First-principles data

compound; space group; case; functional; remark; result; expt.
beta-Sn; I41/amd; (100) surface, 14.8 Å film; GGA-PBE; -; work function 4.1 eV; work function 4.4 eV ((100) face)
HfTi3N4; C2/m; -; GGA-PBE; -; formation energy -1.7 eV/atom; -
(001) Co2CuAl surface; C2/c; 6.2 Å slab; GGA-PBEsol; -; work function 4.8 eV; -
β-Ga2Se3; Cc; neutral Ga-site vacancy (site 2 of 2), Se-rich limit, 30-atom supercell; DFT-LDA; doubtful: it includes the strain energy of another functional's geometry; formation energy 1.6 eV; -
(001) SiGe surface; C2/c; hydrogen-terminated film, 11.1 Å thick; HSE06@PBE; -; ionization energy 5.1 eV; -
(001) KAgSiO3 surface; C2/c; 5.0 Å slab; GGA-PBE; -; calculated smallest direct gap 2.825 eV; -
Ga2Al3P3As2; Imm2; -; GGA-PBE; -; bulk modulus 74 GPa; -
Mg2ZnS3; Immm; substitutional Ag impurity at the Zn site, 1 out of 5; GGA-PBE; -; "lattice constant a 3.682 Å; lattice constant b 5.234 Å; lattice constant c 11.03 Å; mean distance from the doped site to its 6 nearest neighbours 2.677 Å; change in volume per atom 1.519 %"; -